Simulation summary

Compound	Space group	System	Functional	Remark	Result
rhombohedral Ga4HgSb4Se	R3m, no. 160	-	DFT-r2SCAN	-	unit-cell edge length a 4.342 Å; cell length c 53.19 Å
HfTi5AlC3	R3m	-	DFT-r2SCAN	-	unit-cell edge length a 3.067 Å; cell length c 50.52 Å
LuNi	-	(010) slab, thickness ≈ 8 Å	DFT-PBEsol	-	unit-cell edge length a 5.257 Å; b-axis lattice constant 6.811 Å; average nearest-neighbor distance 2.531 Å; separation of the outermost nuclei along the surface normal 5.894 Å
tetragonal BaNPd	P42/mmc, no. 131	-	DFT-r2SCAN	-	unit-cell edge length a 3.913 Å; cell length c 8.240 Å
monoclinic BaGeO5Zr	C2/c, no. 15	substitutional Sb on the Ge site, 1 out of 4	DFT-HSE06	-	unit-cell edge length a 7.271 Å; b-axis lattice constant 9.608 Å; cell length c 7.758 Å; doped-site bond distance d_avg, averaged over the 4 nearest neighbours 1.986 Å; volumetric strain based on volume per atom 2.733 %
orthorhombic Ru2TaTi	Cmmm, no. 65	substitutional vanadium on the Ti site (site 2 of 2), 1 out of 6	DFT-r2SCAN	-	unit-cell edge length a 6.401 Å; b-axis lattice constant 18.32 Å; cell length c 3.059 Å; doped-site bond distance d_avg, averaged over the 8 nearest neighbours 2.612 Å; volumetric strain based on volume per atom -0.653 %
Nb5Te4	I4/m	Ni substituting for Nb (7-fold site), 1 in 15	DFT-r2SCAN	-	unit-cell edge length a 10.36 Å; cell length c 3.739 Å; doped-site bond distance d_avg, averaged over the 7 nearest neighbours 2.694 Å; volumetric strain based on volume per atom 0.263 %
delafossite YCuO2	R-3m	Cd substituting for Cu, 1 in 7	DFT-r2SCAN	-	unit-cell edge length a 3.513 Å; cell length c 17.38 Å; doped-site bond distance d_avg, averaged over the 2 nearest neighbours 2.196 Å; volumetric strain based on volume per atom 1.130 %
cubic FeMnTi2	Fm-3m, no. 225	-	DFT-r2SCAN	doubtful	unit-cell edge length a 5.920 Å; theoretical density 6.612 g/cm^3; average nearest-neighbor distance 2.563 Å; shortest interatomic distance 2.563 Å
stannite CdCu2GeSe4	-	substitutional Na on the Cd site, 1 out of 4	DFT-r2SCAN	-	unit-cell edge length a 5.804 Å; cell length c 11.01 Å; doped-site bond distance d_avg, averaged over the 4 nearest neighbours 2.715 Å; volumetric strain based on volume per atom 0.360 %
orthorhombic Ag11CuSbSn3	Pmm2, no. 25	substitutional Li on the Ag site (site 6 of 6), 1 out of 22	DFT-r2SCAN	-	unit-cell edge length a 4.799 Å; b-axis lattice constant 11.89 Å; cell length c 5.195 Å; doped-site bond distance d_avg, averaged over the 12 nearest neighbours 2.977 Å; volumetric strain based on volume per atom -0.416 %
β′-MoO3	-	substitutional Sn on the Mo site (site 1 of 2), 1 out of 8	DFT-PBEsol	-	unit-cell edge length a 7.671 Å; b-axis lattice constant 7.663 Å; cell length c 10.88 Å; doped-site bond distance d_avg, averaged over the 6 nearest neighbours 2.034 Å; volumetric strain based on volume per atom 4.062 %